DFT results

| Crystal | Case | Method | Remark | Coverage-induced shift of the transition-state energy from its clean-surface value, both relative to the gas phase [eV] |
|---|---|---|---|---|
| the reaction HCHO* → HCO* + H* on Ru(0001) precovered with 3.1 Me-amd per nm² | 1.59 nm² cell, Me-amd: N,N'-dimethylacetamidinate | r²SCAN+rVV10//rev-vdW-DF2 | the same calculation in rev-vdW-DF2 missed its lab check on clean surfaces' barriers; the clean surface's cell may differ in width | 0.16 |
| CH3CH(CH3)OH(ads) → CH3C(CH3)OH(ads) + H(ads) on Mo(110) at a CH2CHCHCH2 precoverage of 1.8 nm⁻² | lateral cell area: 1.12 nm² | RPBE//rev-vdW-DF2 | the layer has a lower arrangement that the search missed | 0.36 |